Simulation summary

formula	space group	system	functional	remark	effective mass of electrons [m_e]
Pb3SSeTe	P3m1	-	r2SCAN	-	0.15
Na3Ba3BiP2	P-6	-	PBEsol	-	0.21
Li4Mg4As3P	P-43m	-	rev-vdW-DF2	-	0.30
Hf3SnZr4S16	C2/m	-	rev-vdW-DF2	-	0.52
Zn2SnGeO6	R3	-	PBE	-	0.19
WSSe	P-3m1	sheet, 1 layer	optB88-vdW	-	0.39
Ag4Al3GaSe4Te4	C2	-	PBEsol	-	0.09
Ga2TeSe	R3m	-	PBE	doubtful: the gap is so narrow that the bands may be inverted	0.08
Bi2SeSI2	Pmc21	-	r2SCAN	-	0.37
BaSrF2I2	Imma	-	PBEsol	-	0.34
Hf3TiO8	Immm	-	PBEsol	doubtful	1.45
InS (indium monosulfide)	P63/mmc	nanosheet, 3 layers thick	PBE+D3(BJ)	-	0.21
BaSrZrTiO6	F-43m	-	r2SCAN	-	0.65
MgCdI4	C2/m	-	LDA	-	0.46
Cd4HgTe5	I-4	-	RPBE	-	0.05
CsAu3S2	P-3m1	-	PBE	-	0.42
Rb4PdPtCl8	I4/mmm	-	PBEsol	doubtful	1.40
Sc3Al2N5	C2/m	-	PBE	-	0.35
rhombohedral Bi2Se3	R-3m	sheet, 3 layers	PBE+D3(BJ)	-	0.10
HfSnSi2O8	Imm2	-	PBE	-	0.32
CuI	P3m1	sheet, 3 layers	PBE+D3(BJ)	-	0.28
ZrSnGeSiO8	P-1	-	r2SCAN	-	0.38
Ga2Al2SbAs3	Cm	-	LDA	doubtful: the gap is so narrow that the bands may be inverted	0.04
YScIn2N4	Pmm2	-	PBE	-	0.23
Cs4Sn3PbF12	Im-3m	-	PBE	-	0.34
MgZnRh4O8	F-43m	-	revPBE	-	0.58
WSeTe	Pnnm	nanosheet, 1 ML	GLLB-SC	-	0.34
Cs2PbCdBr2Cl4	P4/mmm	-	PBE	-	0.36
α-platinum dioxide	P-3m1	nanosheet, 2 layers thick	vdW-DF-C09	-	1.04
Rb2KScH6	Fm-3m	-	PBE	-	0.82
YAlSc4In2N8	C2/m	-	r2SCAN	-	0.42
GeBi2Te4	R-3m	nanosheet, 1 ML	r2SCAN+rVV10	-	0.12